the Ca-La-Au-Zn compound CaLaAuZn (F-43m, cubic) was studied in HSE06, where its near-Fermi-level density of states (DOS, window half-width ≈ 0.2 eV) equals 0.539 states/eV per atom, its mean Fermi velocity ⟨vF⟩ equals 5.218 10⁵ m/s, its Hill shear modulus equals 23.74 GPa, its VRH Young's modulus equals 61.82 GPa, its elastic tensor component C11 equals 80.74 GPa and its elastic tensor component C12 equals 37.71 GPa. titanium zirconium nitride (Ti4ZrN4) (I4/m, tetragonal) (-4.5% equibiaxial strain in (001), other strain components zero) was studied in r2SCAN, where its near-Fermi-level density of states (DOS, window half-width ≈ 0.2 eV) equals 0.469 states/eV per atom, its E_strained − E_unstrained equals 92.92 meV/atom and its half-trace of the in-plane stress tensor (compression negative) equals -33.46 GPa. Within HSE06, the Ba-Pd-Ni-Ga compound BaPdNiGa (R3m, rhombohedral) is found to have a near-Fermi-level density of states (DOS, window half-width ≈ 0.2 eV) of 0.345 states/eV per atom and a mean Fermi velocity ⟨vF⟩ of 5.492 10⁵ m/s. MnFe2Pt3 (P4/mmm) was studied in LDA (VWN) (remark: not the ground state), where its near-Fermi-level density of states (DOS, window half-width ≈ 0.2 eV) equals 0.999 states/eV per atom, its electron spin polarization in an energy window around EF equals -38.52 % and its max. atomic spin moment ms equals 3.530 Bohr magnetons. Within HSE03, the Ni-Cu compound NiCu4 (I4/m, tetragonal) (under biaxial strain of +2.4% in the (001) plane) is found to have a near-Fermi-level density of states (DOS, window half-width ≈ 0.2 eV) of 0.316 states/eV per atom, an E_strained − E_unstrained of 5.952 meV/atom and a half-trace of the in-plane stress tensor (compression negative) of 2.914 GPa. YPd3P (I4mm) was studied in LDA, where its near-Fermi-level density of states (DOS, window half-width ≈ 0.2 eV) equals 0.564 states/eV per atom. the Zr-Au-Ga compound ZrAuGa (P63/mmc, hexagonal) was studied in HSE06, where its near-Fermi-level density of states (DOS, window half-width ≈ 0.2 eV) equals 0.529 states/eV per atom. Hf2TiTe6 (P-3m1) was studied in HSE06+D3(BJ), where its near-Fermi-level density of states (DOS, window half-width ≈ 0.2 eV) equals 0.256 states/eV per atom. the W-Mo compound WMo5 (P-3m1, trigonal) was studied in PBEsol, where its near-Fermi-level density of states (DOS, window half-width ≈ 0.2 eV) equals 0.597 states/eV per atom, its Drude ħω_p (rms average over x, y and z) equals 8.386 eV, its intraband plasma frequency ωp (E ∥ ab) equals 8.382 eV, its ωp ∥ c equals 8.393 eV, its bulk resistivity × MFP, directional mean equals 6.313 10⁻¹⁶ Ω m² and its product of resistivity and electron mean free path in the ab plane equals 6.338 10⁻¹⁶ Ω m². Within LDA, PdAg5 (Cmmm) (+2.4% biaxial strain in the (100) plane) is found to have a near-Fermi-level density of states (DOS, window half-width ≈ 0.2 eV) of 0.292 states/eV per atom. hafnium titanium nitride (Hf3TiN3) (R3m, rhombohedral) was studied in r2SCAN+D3(BJ)-ATM, where its near-Fermi-level density of states (DOS, window half-width ≈ 0.2 eV) equals 0.644 states/eV per atom. Within AM05+U, europium bismuth antimonide (Eu2BiSb2) (Immm, orthorhombic) is found to have a near-Fermi-level density of states (DOS, window half-width ≈ 0.2 eV) of 0.453 states/eV per atom, an electron spin polarization in an energy window around EF of 5.79 % and a max. atomic spin moment ms of 6.752 Bohr magnetons. Zr2HfN3 (Immm) (on the lattice of Zr2NbN3) was studied in HSE06, where its near-Fermi-level density of states (DOS, window half-width ≈ 0.2 eV) equals 0.265 states/eV per atom. indium copper oxide (InCu3O2) (R-3m, rhombohedral) (10 GPa) was studied in HSE12s+SOC, where its near-Fermi-level density of states (DOS, window half-width ≈ 0.2 eV) equals 0.081 states/eV per atom. Within HSE06, the Nb-Os compound NbOs3 (Pm-3m, cubic) is found to have a near-Fermi-level density of states (DOS, window half-width ≈ 0.2 eV) of 0.806 states/eV per atom and a mean Fermi velocity ⟨vF⟩ of 6.217 10⁵ m/s. Within AM05, the Ti-Pt-Cu-Al compound TiPtCuAl (F-43m, cubic) is found to have a near-Fermi-level density of states (DOS, window half-width ≈ 0.2 eV) of 0.389 states/eV per atom and a mean Fermi velocity ⟨vF⟩ of 2.562 10⁵ m/s. Within PBEsol, the Ti-Zn-Ga compound Ti2ZnGa (P4/mmm, tetragonal) is found to have a near-Fermi-level density of states (DOS, window half-width ≈ 0.2 eV) of 0.878 states/eV per atom, a mean Fermi velocity ⟨vF⟩ of 3.068 10⁵ m/s, a Hill shear modulus of 61.62 GPa, a VRH Young's modulus of 158.9 GPa, an elastic tensor component C11 of 174.2 GPa and an elastic tensor component C12 of 95.02 GPa. ε-Au3In (+1.5% equibiaxial strain in (001), other strain components zero) was studied in PBEsol, where its near-Fermi-level density of states (DOS, window half-width ≈ 0.2 eV) equals 0.321 states/eV per atom and its half-trace of the in-plane stress tensor (compression negative) equals 4.234 GPa. Within LDA, the Sr-Ca-Li compound Sr3CaLi2 (P4/mmm, tetragonal) (cell parameters taken from Sr3CaZn2) is found to have a near-Fermi-level density of states (DOS, window half-width ≈ 0.2 eV) of 1.093 states/eV per atom. Within r2SCAN-L, chromium silicide (Cr3Si) (Fm-3m, cubic) (+0.8% strain applied along the [001] axis) (remark: doubtful) is found to have a near-Fermi-level density of states (DOS, window half-width ≈ 0.2 eV) of 0.497 states/eV per atom, a mean Fermi velocity ⟨vF⟩ of 2.776 10⁵ m/s, an electron spin polarization in an energy window around EF of -84.38 %, a max. atomic spin moment ms of 1.642 Bohr magnetons, an E_strained − E_unstrained of 0.188 meV/atom and an applied uniaxial stress (σ > 0 for tension) of 1.894 GPa. Within r2SCAN, TlCu2Bi (Pmmn) is found to have a near-Fermi-level density of states (DOS, window half-width ≈ 0.2 eV) of 0.354 states/eV per atom. Within HSE12s, the Cu-Pt compound CuPt (P4/mmm, tetragonal) is found to have a near-Fermi-level density of states (DOS, window half-width ≈ 0.2 eV) of 0.385 states/eV per atom and a mean Fermi velocity ⟨vF⟩ of 8.309 10⁵ m/s. Within HSE06, the Ti-Au compound TiAu (P4/mmm, tetragonal) is found to have a near-Fermi-level density of states (DOS, window half-width ≈ 0.2 eV) of 0.896 states/eV per atom and a mean Fermi velocity ⟨vF⟩ of 5.625 10⁵ m/s. ruthenium rhodium phosphide (RuRhP) (F-43m, cubic) was studied in HSEsol, where its near-Fermi-level density of states (DOS, window half-width ≈ 0.2 eV) equals 0.620 states/eV per atom and its mean Fermi velocity ⟨vF⟩ equals 7.593 10⁵ m/s. silver copper oxide (AgCuO2) (Pmmm, orthorhombic) was studied in vdW-DF-C09, where its near-Fermi-level density of states (DOS, window half-width ≈ 0.2 eV) equals 0.500 states/eV per atom, its mean Fermi velocity ⟨vF⟩ equals 3.384 10⁵ m/s, its Drude ħω_p (rms average over x, y and z) equals 3.588 eV and its bulk resistivity × MFP, directional mean equals 13.97 10⁻¹⁶ Ω m². the Mg-Ag-Sn compound MgAgSn (P63/mmc, hexagonal) was studied in HSE06 (remark: doubtful: it relaxed to a cell whose proportions differ from the given one's by over 8%), where its near-Fermi-level density of states (DOS, window half-width ≈ 0.2 eV) equals 0.221 states/eV per atom. TiV2SiC4 (P3m1, trigonal) was studied in rSCAN, where its near-Fermi-level density of states (DOS, window half-width ≈ 0.2 eV) equals 0.466 states/eV per atom. Within HSE06, the Cr-Co compound Cr2Co (Fd-3m, cubic) (under biaxial strain of -1.5% in the (111) plane) (remark: doubtful: the average over energy may be far from the value at the Fermi level itself, and can even change the other way) is found to have a near-Fermi-level density of states (DOS, window half-width ≈ 0.2 eV) of 0.472 states/eV per atom. Within r2SCAN, iron platinum oxide (FePtO3) (R-3, rhombohedral) (remark: not the ground state) is found to have a near-Fermi-level density of states (DOS, window half-width ≈ 0.2 eV) of 0.765 states/eV per atom and a max. atomic spin moment ms of 3.637 Bohr magnetons. Within HISS, Co2HfSi2 (I4/mmm) (-1% biaxial strain in the (110) plane) is found to have a near-Fermi-level density of states (DOS, window half-width ≈ 0.2 eV) of 0.256 states/eV per atom, an E_strained − E_unstrained of 4.102 meV/atom and a half-trace of the in-plane stress tensor (compression negative) of -5.225 GPa. PbGeO4 (I-4m2, tetragonal) was studied in PBEsol+D3(BJ), where its near-Fermi-level density of states (DOS, window half-width ≈ 0.2 eV) equals 0.101 states/eV per atom. Within AM05, the Ca-Hf-Pt compound CaHf2Pt3 (P4/mmm, tetragonal) is found to have a near-Fermi-level density of states (DOS, window half-width ≈ 0.2 eV) of 0.586 states/eV per atom.